Computed values

We ran hybrid DFT (HSE06) on N substituting for O at the (101) twin boundary in monoclinic HfO2 (charge -1, one solute atom per 0.82 nm²) (remark: not checked against measurements; no finite-size charge correction) and found that its segregation energy at the most stable site, relative to a substitutional site in bulk HfO2 (negative = favorable segregation) is -0.19 eV.